Crystal & Space group & Method & Result \\
\hline
SrCu2SiS4 & I222 & r²SCAN shifted to the HSE06 gap & long-wavelength refractive index 2.41; optical dielectric constant 5.81; real refractive index (589 nm) 2.56; birefringence in the long-wavelength limit 0.096; birefringence Δn at 589 nm 0.088; threshold energy for direct absorption of 1 per micrometer 2.80 eV \\
K6YbBr8 & Fm-3m & r²SCAN+rVV10 shifted to the HSE06 gap & long-wavelength refractive index 1.57; optical dielectric constant 2.46; real refractive index (589 nm) 1.59; Abbe number 32; threshold energy for direct absorption of 1 per micrometer 3.91 eV; calculated energy difference ΔE (absorption onset minus band gap) 1.12 eV \\
orthorhombic KBa$_2$PaO$_5$ & #71 & r²SCAN shifted to the HSE06 gap & long-wavelength refractive index 1.85; optical dielectric constant 3.43; real refractive index (589 nm) 1.88; birefringence in the long-wavelength limit 0.061; birefringence Δn at 589 nm 0.064; Abbe number 36 \\
Ba2GeTe2Se2 & P21/m & r²SCAN+rVV10 shifted to the HSE06 gap & long-wavelength refractive index 2.56; optical dielectric constant 6.54; real refractive index (589 nm) 2.92; birefringence in the long-wavelength limit 0.179; birefringence Δn at 589 nm 0.466; threshold energy for direct absorption of 1 per micrometer 2.07 eV \\
orthorhombic SrPb$_4$S$_5$ & #71 & r²SCAN shifted to the HSE06 gap+SOC & long-wavelength refractive index 3.54; optical dielectric constant 12.6; real refractive index (589 nm) 4.30; birefringence in the long-wavelength limit 0.284; birefringence Δn at 589 nm 0.653; threshold energy for direct absorption of 1 per micrometer 0.95 eV \\
C14H16N2O2 & P21 & r²SCAN+rVV10 shifted to the HSE06 gap & long-wavelength refractive index 1.71; optical dielectric constant 2.94; real refractive index (589 nm) 1.75; birefringence in the long-wavelength limit 0.197; birefringence Δn at 589 nm 0.224; Abbe number 23 \\
trigonal K$_3$IBr$_2$ & #164 & r²SCAN+rVV10 shifted to the HSE06 gap & long-wavelength refractive index 1.66; optical dielectric constant 2.75; real refractive index (589 nm) 1.69; birefringence in the long-wavelength limit 0.002; birefringence Δn at 589 nm 0.003; Abbe number 33 \\
triclinic rubidium orthosilicate (Rb$_4$SiO$_4$) & #2 & r²SCAN shifted to the HSE06 gap & long-wavelength refractive index 1.62; optical dielectric constant 2.63; real refractive index (589 nm) 1.64; birefringence in the long-wavelength limit 0.008; birefringence Δn at 589 nm 0.008; Abbe number 47 \\
monoclinic MnSb$_2$F$_8$ & #12 & r²SCAN+U+rVV10 shifted to the HSE06 gap & long-wavelength refractive index 1.68; optical dielectric constant 2.81; real refractive index (589 nm) 1.70; birefringence in the long-wavelength limit 0.069; birefringence Δn at 589 nm 0.075; Abbe number 36 \\
Cs2CeGe3O9 & P63/m & r²SCAN shifted to the HSE06 gap & long-wavelength refractive index 1.73; optical dielectric constant 2.98; real refractive index (589 nm) 1.76; birefringence in the long-wavelength limit 0.045; birefringence Δn at 589 nm 0.050; Abbe number 34 \\
orthorhombic NaGeSbO$_5$ & #33 & r²SCAN shifted to the HSE06 gap & long-wavelength refractive index 1.69; optical dielectric constant 2.87; real refractive index (589 nm) 1.72; birefringence in the long-wavelength limit 0.005; birefringence Δn at 589 nm 0.006; Abbe number 43 \\
orthorhombic RbSnMoF$_6$ & #74 & r²SCAN+U shifted to the HSE06 gap & long-wavelength refractive index 1.67; optical dielectric constant 2.77; real refractive index (589 nm) 1.71; birefringence in the long-wavelength limit 0.037; birefringence Δn at 589 nm 0.048; Abbe number 22 \\
C12H10O2 & P-1 & r²SCAN+rVV10 shifted to the HSE06 gap & long-wavelength refractive index 1.82; optical dielectric constant 3.30; real refractive index (589 nm) 1.87; birefringence in the long-wavelength limit 0.447; birefringence Δn at 589 nm 0.510; Abbe number 22 \\
monoclinic tin(II) tetrachloroaluminate (Al$_2$SnCl$_8$) & #15 & r²SCAN+rVV10 shifted to the HSE06 gap & long-wavelength refractive index 1.79; optical dielectric constant 3.21; real refractive index (589 nm) 1.83; birefringence in the long-wavelength limit 0.016; birefringence Δn at 589 nm 0.018; Abbe number 27 \\
TlNpS2Cl & P21/m & r²SCAN+rVV10 shifted to the HSE06 gap & long-wavelength refractive index 2.37; optical dielectric constant 5.63; real refractive index (589 nm) 2.61; birefringence in the long-wavelength limit 0.227; birefringence Δn at 589 nm 0.323; threshold energy for direct absorption of 1 per micrometer 2.20 eV \\
tetragonal Li$_2$LaTbO$_2$Se$_2$ & #99 & r²SCAN shifted to the HSE06 gap & long-wavelength refractive index 2.25; optical dielectric constant 5.07; real refractive index (589 nm) 2.34; birefringence in the long-wavelength limit 0.082; birefringence Δn at 589 nm 0.096; Abbe number 19 \\